{"formula": "amorphous form of InGaZnO4", "case": "Zn atom (bonded to 4 O; 3.23 Å from the defect) at interstitial H (charge -1; as H on metal; nearest metals In at 1.9 Å, In at 1.9 Å, Ga at 2.8 Å, Ga at 2.8 Å and Zn at 3.2 Å)", "xc": "HSE06 on r²SCAN geometries", "remark": "such values missed their lab check; a learned potential made the glass; usually not the lowest form at this charge; includes a lasting rearrangement of the glass", "⁶⁷Zn quadrupolar coupling constant C_Q [MHz]": 33.6}
{"formula": "a-InGaZnO (In:Ga:Zn = 1:1:2)", "case": "Zn atom (bonded to 4 O; 3.12 Å from the defect) at an O vacancy (charge 0; the missing O was bonded to 2 In and 1 Ga; nearest metals In at 2.0 Å, In at 2.4 Å, Ga at 2.6 Å, Zn at 3.1 Å and In at 3.8 Å)", "xc": "LAK on r²SCAN geometries", "remark": "such values missed their lab check; a learned potential made the glass", "⁶⁷Zn quadrupolar coupling constant C_Q [MHz]": -22.0}